Calculated properties

We ran DFT-PBEsol on a (112)-oriented surface of niobium cobalt silicide Nb4CoSi (#124) (no spin) and found that its electron work function is 4.2 eV. When a (010)-oriented surface of strontium iridium oxide SrIr2O6 (#62) is calculated with DFT-r2SCAN, the electron work function is 4.2 eV. We ran r²SCAN+rVV10 on a (001)-oriented surface of dysprosium iron boride DyFeB (#129) and found that its electron work function is 3.4 eV. We ran DFT-r2SCAN on a (101)-oriented surface of ScZr2Co intermetallic (#62) (no spin) and found that its electron work function is 3.5 eV. When a (10-10)-oriented surface of LiIrGa intermetallic (#194) is calculated with DFT-r2SCAN, the electron work function is 3.4 eV. We ran DFT-r2SCAN on the (150) surface of Ti3GaC (Cmcm) and found that its electron work function is 3.8 eV. When a (010)-oriented surface of titanium aluminum oxide Ti3AlO (#63) is calculated with DFT-r2SCAN, the electron work function is 3.6 eV. When a (10-12)-oriented surface of scandium chromium carbide ScCrC2 (#194) is calculated with DFT-r2SCAN, the electron work function is 3.6 eV.